Calculated properties

DFT-PBEsol predicts that an Ag-on-Pd substitution (AgPd) (site 1 of 2) in TiAl3-type Pd3In (I4/mmm, no. 139) (site fraction 1/24) has a ΔE_sub of 0.15 eV.
DFT-HSE06 predicts that a neutral native Pt interstitial (Pt(i)) in triclinic Pt5B2 (P-1, no. 2) (calculated in a cell of 28 atoms) has an average DOS within approximately ±0.4 eV of the Fermi level of 0.325 states/eV per atom.
PET-OMat-S (machine-learned potential) predicts that tetragonal Fe7Co5Ni2 (P4/mmm, no. 123) has a bulk elastic modulus of 164 GPa.
DFT-r2SCAN gives Se substituting for C (next to 6 Zr) in Al4Zr2C5 (C2/m) (1 in 15) an average DOS within approximately ±0.4 eV of the Fermi level of 0.140 states/eV per atom.
DFT-PBEsol predicts that the (100) surface of SrCuGa2Al (I-4m2) (6.3 Å film) has a work function of 3.55 eV.
SevenNet-0 (machine-learned potential) predicts that a Ga-on-Hf substitution (GaHf) in rock-salt HfC (Fm-3m, no. 225) (site fraction 1/16) has a ΔE_sub of 4.41 eV.
HSEsol predicts that monoclinic Ti3MoS4Se2Te2 (Cm, no. 8) has a largest single-site spin moment (m_max) of 1.085 Bohr magnetons.
r²SCAN+rVV10 predicts that a (111) slab of fluorite-type AuGa2 (14.0 Å thick film) (remark: doubtful) has a work function of 4.40 eV.
DFT-r2SCAN predicts that a Fe-on-Nb substitution (FeNb) in β-W-type Nb3In (site fraction 1/24) (remark: doubtful) has a net spin magnetic moment per cell of 2.984 Bohr magnetons.
DFT-HSE06 gives the (110) surface of K2HgTe2 (C2/m) (14.6 Å film) a calculated lowest direct bandgap of 2.464 eV.
HISS+SOC predicts that a slab cut parallel to the (010) plane of La2AgSi (thickness ≈ 9 Å, indices referred to the ordered cell, Li substituted for the outermost Ag) (remark: doubtful: this k-mesh is coarse for a metal) has a work function of 2.83 eV.
DFT-HSE06 gives the (100) surface of FeIr2Pt (I-4m2) (5.7 Å film) (remark: doubtful: it includes the strain energy of another functional's geometry) a surface energy σ of 2.68 J/m².